CHNH* dissociation into CH* and NH* on the Al/Sc-terminated Al$_{3}$Sc(111) surface by r²SCAN+rVV10//rev-vdW-DF2 (remark: the same calculation in rev-vdW-DF2 missed its lab check) -> activation barrier from the adsorbed reactant 0.73 eV
Ta (tantalum metal) (Im-3m, No. 229), free-standing [110] NW (diameter 1.33 nm), 36 atoms in one repeat length by PBEsol on rescaled r²SCAN geometries (remark: not checked against measurements) -> excess energy over the bulk crystal (0 K) 0.971 eV/atom, excess energy per nominal surface area (0 K) 2.91 J/m²
gaseous SrF2, name: strontium difluoride by binary-encounter-Bethe (BEB) theory on Hartree-Fock orbitals with an ωB97M-V threshold (remark: not checked against measurements) -> electron-impact ionization rate coefficient (Maxwellian electrons, kT = 2 eV) 9.1e-17 m³/s, electron-impact ionization rate coefficient (Maxwellian electrons, kT = 3 eV) 8.9e-16 m³/s, electron-impact ionization rate coefficient (Maxwellian electrons, kT = 5 eV) 6.5e-15 m³/s, electron-impact ionization rate coefficient (Maxwellian electrons, kT = 10 eV) 3.5e-14 m³/s
gaseous AlEt2Cl, name: chlorodiethylaluminium by r²SCAN-D4//ωB97X-D3(BJ) (remark: this method's mean absolute error is over its lab check's limit) -> vertical ionization energy 8.89 eV
TaSi$_{2}$ (tantalum disilicide) (P6$_{2}$22, No. 180), vacancy-mediated migration of Ag, occupying the Ta lattice site, associated with a missing Ta atom by optB86b-vdW on r²SCAN geometries (remark: the same calculation in r2SCAN missed its lab check; an upper bound; a lower path may be missing) -> activation energy of diffusion at a fixed vacancy concentration 5.17 eV
gas-phase reaction CF3CHCHC(CF3)O → CF3CHCHCO + CF3 by r²SCAN-D4//PBE0-D3(BJ) (remark: not checked against measurements) -> reaction enthalpy at 298 K 284.8 kJ/mol
the reaction CH2C(C)CH2* → CH2CC* + CH2* on Al-terminated θ-CuAl2(001) by r²SCAN+rVV10//rev-vdW-DF2 (remark: not checked against measurements; the surface itself rearranges) -> reaction energy (each species adsorbed separately) 0.02 eV
wurtzite ZnO alloyed with Mg at 66.7% of the cation sites, (0001) thin film under +1% biaxial strain, one quasirandom Mg$_{32}$Zn$_{16}$O$_{48}$ supercell, monodomain state by r²SCAN+rVV10 -> clamped-ion piezoelectric constant e33 -0.24 C/m², internal-strain part of the piezoelectric constant e33 2.17 C/m², clamped-ion elastic constant C33 256 GPa
non-crystalline InGaZnO$_{4}$ formed by cooling at 3 kelvin per picosecond, Zn atom (neighbours O at 1.90, 1.93 and 2.04 Å; H at 1.71 Å; nearest metal Zn at 2.79 Å; 1.71 Å from the defect) at interstitial H (charge 0; as H on metal; nearest metals Zn at 1.7 Å, Zn at 1.7 Å, Ga at 2.8 Å, In at 3.1 Å and In at 3.2 Å) by LAK on r²SCAN geometries (remark: a learned potential made the glass; the structure isn't a minimum in HSE06; this form is never the stable one in HSE06) -> net s spin on the atom (in its PAW sphere) 0.001 electrons, net p spin on the atom (in its PAW sphere) 0.020 electrons, net d spin on the atom (in its PAW sphere) 0.040 electrons
single gas-phase pair of neutral Ca and W atoms, lowest-energy electronic solution found, classical scattering integral over the repulsive part of the pair potential, energy as E$_{CM}$ by scalar-relativistic CCSD(T) (remark: not checked against measurements; less sure, as one determinant describes the pair poorly) -> momentum-transfer cross section (at 100 eV) 4.22 Å², momentum-transfer cross section (at 300 eV) 2.64 Å², momentum-transfer cross section (at 1000 eV) 1.45 Å²
gaseous SeF2, name: selenium difluoride by PBE0-D3(BJ)//ωB97X-D3(BJ) (remark: not checked against measurements) -> vertical ionization energy 9.93 eV, adiabatic ionization energy 9.77 eV, vertical electron affinity 0.30 eV, anion vertical detachment energy 3.21 eV
polar Pca2₁ HfO$_{2}$ containing Sb on 18.8% of cation sites together with compensating O-site vacancies on 4.69% of O sites, at zero stress, one Hf$_{26}$Sb$_{6}$O$_{61}$ SQS realization, spatially uniform switching, roles of polar and spacer layers exchanged by HSE06 on r²SCAN+rVV10 geometries (remark: another path to the same state is lower) -> computed band gap (at the transition state) 3.66 eV
the reaction C2H4* → CH2CH* + H* on Si-terminated MnP-type RhSi(011) (axes b < a < c) by harmonic transition-state theory on r²SCAN+rVV10//rev-vdW-DF2 (remark: the same calculation in rev-vdW-DF2 missed its lab check on barriers) -> log10 of the forward rate constant in s⁻¹ (200 °C) 4.8, log10 of the forward rate constant in s⁻¹ (300 °C) 6.2, log10 of the forward rate constant in s⁻¹ (400 °C) 7.2, log10 of the backward rate constant in s⁻¹ (300 °C, per site at unit coverages) 7.2, log10 of the reaction probability per collision from the gas (300 °C) -1.0
fcc Cu Σ9 (221)[1-10] symmetrical tilt grain boundary with S impurity, one solute per 0.77 nm² of boundary area by RPBE (remark: the same calculation in r2SCAN missed its lab check) -> segregation energy from a substitutional site in bulk Cu (negative if bound) (most stable site) -0.60 eV
indium gallium oxide (amorphous, 1 In per 2 Ga), Ga atom (bonded to 4 O at 1.80 to 1.87 Å), defect-free quenched configuration #2 by LAK on r²SCAN geometries (remark: such values missed their lab check; a learned potential made the glass) -> quadrupole coupling C_Q of ⁷¹Ga -12.1 MHz
clean TiN (100) facet, reaction hexyne → C6H9* + H* (by C-H scission, on the surface's metal atoms; hexyne = 3-hexyne), in-plane cell area 1.16 nm², pressure of the gas 10 Pa by transition-state theory on rev-vdW-DF2//r²SCAN+rVV10 (remark: this method missed its lab check on sticking probabilities) -> Arrhenius activation energy of the reaction from the adsorbed state (250 °C) 1.07 eV, log10 of the rate constant of the reaction from the adsorbed state in s⁻¹ (250 °C) 3.3, log10 of the reverse rate constant in s⁻¹ (250 °C) 4.5, log10 of the reaction probability per collision (250 °C) -7.8
indium zinc oxide (amorphous, 1 In per 1 Zn), O atom (bonded to 1 In and 3 Zn; 2.77 Å from the defect) at an O vacancy (charge +2; the missing O was bonded to 1 In and 3 Zn; nearest metals Zn at 2.0 Å, Zn at 2.2 Å, Zn at 2.5 Å, In at 2.6 Å and Zn at 3.4 Å) by r²SCAN (remark: not checked against measurements; a learned potential made the glass; without the cell's charged background, about 0.2 eV higher per unit of positive charge; with the core hole its sign may differ) -> initial-state O 1s binding-energy shift (relative to its element's mean in the defect-free film) 0.12 eV, initial-state O 1s binding-energy shift (relative to the same atom without the defect) 0.28 eV
COH* dissociation into OH* and C* on Ru(10-15) by harmonic transition-state theory on r²SCAN+rVV10//rev-vdW-DF2 (remark: the same calculation in rev-vdW-DF2 missed its lab check on barriers) -> log10 of the forward rate constant in s⁻¹ (200 °C) 8.8, log10 of the forward rate constant in s⁻¹ (300 °C) 9.4, log10 of the forward rate constant in s⁻¹ (400 °C) 9.9, log10 of the backward rate constant in s⁻¹ (300 °C, per site at unit coverages) 0.0
fcc Ir Σ5 (210)[001] symmetric tilt grain boundary with B segregant, interstitial, 1.21 solute atoms/nm² by PBEsol + Landauer transport (remark: the same calculation in r2SCAN missed its lab check on pure metals' clean boundaries; may not be converged) -> specific resistance added to the clean boundary's 0 fΩ m², specific resistance 0.448 fΩ m², mean electron reflection probability 48.1 %, Landauer conductance per area 1.073 ×10¹⁵ S/m²
bare Rh(111) following hydrogen adsorption, 16.1 × 10¹⁴ cm⁻² H added, periodic surface cell, 0.75 nm² in area by r²SCAN+rVV10 (remark: r2SCAN+rVV10's magnetism here may be an artefact) -> mean Bader charge before the modification (surface Rh bonded to 3 H of the added atoms) -0.05 e, mean Bader charge after the modification (surface Rh bonded to 3 H of the added atoms) 0.13 e, mean length of the intact back bonds to Rh before the modification (surface Rh bonded to 3 H of the added atoms) 2.668 Å, mean length of the intact back bonds to Rh after the modification (surface Rh bonded to 3 H of the added atoms) 2.683 Å
4H-silicon carbide (P6$_{3}$mc, No. 186), Si self-interstitial, 4H polytype, charge 0, Cs symmetry, local vibrational mode: the 2nd highest of 4 found about its light atoms, mainly a stretch of Si-Si, in a phonon gap by r²SCAN (remark: its lab check passed, but had no case like this; further local modes may be missing) -> isotope shift of the harmonic wavenumber (³⁰Si in place of ²⁸Si at the defect's Si) -3.2 cm-1, isotope shift of the harmonic wavenumber (³⁰Si in place of ²⁸Si at a Si 2.14 Å from the defect's Si) -5.1 cm-1
silanol-terminated SiO$_{2}$ (α-cristobalite, (101) face) with 4.9 single ≡Si–OH sites per nm², surface O atom (bonded to H and Si, and to Al of the adsorbate; 0.1 Å above the adsorbate-free surface's top heavy atom) beside intact adsorbed AlCl, coverage = 0.61/nm2 by r²SCAN+rVV10 (remark: at best metastable, as a reacted form is lower) -> bond length O-H 0.97 Å, bond length O-Si 1.67 Å, bond length O-Al (to the adsorbate) 2.09 Å
HfSi$_{2}$ (hafnium disilicide) (Cmcm, No. 63), Cl at an interstitial site by PBEsol (remark: not checked against measurements; a host atom left its site as it relaxed) -> formation energy relative to that of Cl's most stable site (extreme Hf-rich limit, where a native defect costs no energy) 3.72 eV, formation energy relative to that of Cl's most stable site (extreme Si-rich limit, where a native defect costs no energy) 2.49 eV, formation energy relative to that of Cl's most stable site (chemical potentials midway between their two extremes) 3.11 eV
interstitial Mg in low-density vitreous SiO$_{2}$, total cell charge 0, mean over cells of the lowest-energy site by r²SCAN (remark: the glass is a bond-switching model) -> Bader charge of Mg 1.77 e, net spin moment 0 μB
gas-phase reaction WCl5 + Si(OOH)(OSiH3)3 → W(OOSi(OSiH3)3)Cl4 + HCl, second reactant: a molecular model of a hydroperoxide; surface modeled: silica by PW6B95-D3(BJ)//ωB97X-D3(BJ) (remark: not checked against measurements; the new group bends back onto the metal, which a surface may not allow; strong spin-orbit coupling is left out) -> reaction enthalpy at 298 K -40.1 kJ/mol
non-crystalline Ga$_{2}$O$_{3}$, Ga atom (bonded to 5 O at 1.85 to 2.02 Å), defect-free quenched configuration #3 by r²SCAN with semicore states (remark: such values missed their lab check; a learned potential made the glass) -> quadrupole coupling C_Q of ⁷¹Ga -21.2 MHz
the reaction CH2CO* → CH2* + CO* on Ni-terminated δ-Ni2Si(100) (axes b < a < c) by harmonic transition-state theory on optB88-vdW//rev-vdW-DF2 (remark: the same calculation in rev-vdW-DF2 missed its lab check on barriers) -> log10 of the forward rate constant in s⁻¹ (200 °C) 11.6, log10 of the forward rate constant in s⁻¹ (300 °C) 11.9, log10 of the forward rate constant in s⁻¹ (400 °C) 12.0, log10 of the backward rate constant in s⁻¹ (300 °C, per site at unit coverages) 5.7, log10 of the reaction probability per collision from the gas (300 °C) 0.0
hydrogenated amorphous silicon carbon nitride (SiCN:H) with 39 at.% H (model composition Si$_{36}$N$_{22}$C$_{28}$H$_{54}$), reaction Si-C + HBr → Si-Br + H-C of one molecule with one Si-C bond, scission of one 1.92 Å bond chosen for its low-lying transition state, with 2 N and 2 C around the attacked silicon and 1 H and 3 Si around the leaving carbon, whose other bonds lie 93°, 102° and 146° from it by PBE0-D3(BJ) on r²SCAN+rVV10 geometries (remark: the glass is a bond-switching model; the highest of 2 saddles) -> computed gap of the cell at Γ (at the transition state) 5.65 eV
polar Pca2₁ Hf$_{0.5}$Zr$_{0.5}$O$_{2}$ containing Lu on 6.25% of cation sites together with compensating O-site vacancies on 1.56% of O sites, at zero stress, one Hf$_{15}$Zr$_{15}$Lu$_{2}$O$_{63}$ SQS realization, spatially uniform switching, roles of polar and spacer layers exchanged by r²SCAN+rVV10 (remark: this method missed its lab check; real films switch at far lower fields) -> intrinsic coercive field from the path's steepest slope (forward) 10.8 MV/cm, intrinsic coercive field from the path's steepest slope (backward) 10.3 MV/cm
reaction TiHCpCl2* + H* → TiCpCl2* + H2* on Al-terminated Al3Ti(110) by harmonic transition-state theory on RPBE//rev-vdW-DF2 (remark: no saddle, and the path may rise further) -> log10 of the forward rate constant in s⁻¹ (200 °C, per site at unit coverages) 5.1, log10 of the forward rate constant in s⁻¹ (300 °C, per site at unit coverages) 6.4, log10 of the forward rate constant in s⁻¹ (400 °C, per site at unit coverages) 7.3, log10 of the backward rate constant in s⁻¹ (300 °C, per site at unit coverages) 3.3
α-Al2O3 (R-3c), F on O's site next to interstitial H, charge -2, C1 symmetry, local vibrational mode: the 2nd highest of 3, a bend or wag of H across its bonds to Al and Al by r²SCAN -> share of the mode's kinetic energy (on the defect's H) 0.94, angle of the motion from the c axis (for the defect's H) 86 degrees
single gas-phase pair of neutral Mg and Ir atoms, lowest electronic state found, head-on collision, vs. center-of-mass energy by scalar-relativistic MP2 (remark: not checked against measurements; lacks spin-orbit coupling, which matters here) -> distance of closest approach (at 10 eV) 1.531 Å, distance of closest approach (at 30 eV) 1.285 Å, distance of closest approach (at 100 eV) 1.016 Å